First-principles data

We ran r²SCAN on Mg4IrMn (I422) and found that its density of electronic states g(E) within roughly 0.4 eV on either side of the Fermi level is 0.485 states/eV per atom, its spin polarization ratio near the Fermi energy is -34.56 %, its highest zone-center phonon frequency of the computed cell is 293.5 cm⁻¹ and its maximum local spin moment is 4.025 μB.

When InBiO2 (#194) ((11-20)-plane biaxial strain: -2.4%) is calculated with GGA-PBEsol, the theoretical E_gap is 0.00 eV.

We ran SevenNet-0+D3(BJ) (machine-learned potential) on Al2Ga2PAs2Sb (#1) and found that its E_f is -0.33 eV per atom.

We ran OFR2 on LaGeAl3 (#107) and found that its cell volume per atom is 20.3 A^3/atom.